Simulation summary

formula	space group	system	functional	remark	result
Ge8Ni7Ti9	Pm	-	r2SCAN	the magnetic order is undecided	total magnetic moment per atom 0.0 μB per atom
MgN2Ta	I41/amd	(001) facet	r2SCAN+rVV10	-	surface energy per unit area 1.6 J/m^2